{"formula": "NbSe2Br2", "sg": "C2/m, no. 12", "case": "ε_biax = +1.2% in the (001) plane", "xc": "r²SCAN+D3(BJ)-ATM", "remark": "doubtful", "electron band mass [m0]": 0.58}
{"formula": "W3MoO12", "sg": "Amm2, no. 38", "case": "ε_[010] = -2.4%, uniaxial", "xc": "DFT-r2SCAN", "electron band mass [m0]": 0.27}
{"formula": "HfWO5", "sg": "I4mm, no. 107", "xc": "DFT (LDA)", "electron band mass [m0]": 0.43}
{"formula": "Sn3SiC4", "sg": "P-43m, no. 215", "case": "ε_biax = -0.5% in the (001) plane", "xc": "DFT-PBE", "electron band mass [m0]": 0.46}
{"formula": "Na6S5O", "sg": "P31m, no. 157", "case": "ε_biax = +3.6% in the (0001) plane", "xc": "PBE+D3(BJ)", "electron band mass [m0]": 0.35}
{"formula": "rock-salt CsBr", "sg": "Fm-3m", "xc": "revPBE", "electron band mass [m0]": 0.38}
{"formula": "Hf3S5Se", "case": "nanosheet, biaxial strain ε∥ = +1.5%", "xc": "RPBE", "electron band mass [m0]": 0.48}
{"formula": "Pb3Zr2S7", "sg": "I4/mmm, no. 139", "xc": "DFT-PBEsol", "remark": "doubtful: the gap is so narrow that the bands may be inverted", "electron band mass [m0]": 0.28}